{"compound": "PtV2S4Se2", "space_group": "C2/m", "system": "constrained to the PtNb2S4Se2 lattice", "method": "vdW-DF-C09", "density of states within about 0.2 eV of the Fermi level [states/eV per atom]": 0.218}